DFT results

Calculations on magnesium germanium nitride (I4̄2d) (-2.4% biaxial strain in the (110) plane) with HSE06+BSE yield a n(589 nm) with excitonic effects of 2.310.
Calculations on Al₂CdCo₃ (P4/mmm) with PBEsol yield a density of states within about 0.2 eV of the Fermi energy of 0.529 states/eV per atom, a GH of 94.97 GPa, a polycrystalline Young's modulus (Hill) of 240.9 GPa, a second-order elastic constant C11 of 274.4 GPa, a second-order elastic constant C12 of 113.6 GPa and a second-order elastic constant C13 of 138.0 GPa.
Calculations on Pd₄SSe₇ (P3m1) with r²SCAN+D3(BJ) yield a ΔHf of -0.32 eV per atom.
Calculations on AlGa₂Sb₄Sc (C2/m) with r²SCAN yield a density of states within about 0.2 eV of the Fermi energy of 0.434 states/eV per atom.